Within transition-state theory on r2SCAN+rVV10, the reaction Si2H6(g) → SiH3* + SiH3* (dissociative adsorption; the two halves go to facing atoms of two dimer rows) at whichever two nearby dimer atoms give the lowest path (bare Si and bare Si) on clean Si(001)-2×1, strained by −1.5% in its plane (2.29 nm² cell) (remark: this method missed its lab check on barriers; a state with two lone dangling bonds may have a lower, spin-polarized form) is found to have a log10 of the gas-surface reaction rate in s⁻¹ per free site at a reactant gas pressure of 1 Torr and 400 °C of 2.0, a log10 of the gas-surface reaction rate in s⁻¹ per free site at a reactant gas pressure of 1 Torr and 600 °C of 2.1, a log10 of the gas-surface reaction rate in s⁻¹ per free site at a reactant gas pressure of 1 Torr and 800 °C of 2.1, a log10 of the gas-surface reaction rate in s⁻¹ per free site at a reactant gas pressure of 1 Torr and 1000 °C of 2.2, a log10 k (s⁻¹) for barrier crossing from the adsorbed state, 400 °C of 8.4 and a log10 k (s⁻¹) for barrier crossing from the adsorbed state, 600 °C of 9.3.

The reaction O-GaMe2* + H2O → O-GaMe(OH)* + CH4 (co-reactant's ligand exchange; following O-H* + GaMe3 → O-GaMe2* + CH4; the grafted Ga is bonded to one O and one OH of the surface) on hydroxylated (101) surface of α-cristobalite SiO₂, 4.9 OH nm⁻², all single silanols (cell cross-section 1.63 nm² parallel to the surface) was studied in transition-state theory on rev-vdW-DF2//r2SCAN+rVV10 (remark: r2SCAN+rVV10 missed its lab check on barriers), where its log10 of the gas-surface reaction rate in s⁻¹ per free site at a reactant gas pressure of 1 Torr and 100 °C equals -2.2, its log10 of the gas-surface reaction rate in s⁻¹ per free site at a reactant gas pressure of 1 Torr and 200 °C equals -1.5, its log10 of the gas-surface reaction rate in s⁻¹ per free site at a reactant gas pressure of 1 Torr and 300 °C equals -1.0, its log10 of the gas-surface reaction rate in s⁻¹ per free site at a reactant gas pressure of 1 Torr and 400 °C equals -0.7, its log10 k (s⁻¹) for barrier crossing from the adsorbed state, 100 °C equals -1.9 and its log10 k (s⁻¹) for barrier crossing from the adsorbed state, 200 °C equals 0.9.